Simulation summary

hexagonal BaAu₅(101̄0) [No. 191], slab thickness = 12.0 Å / PBEsol (remark: doubtful) / density of electronic states g(E) within roughly 0.2 eV on either side of the Fermi level: 0.408 states/eV per atom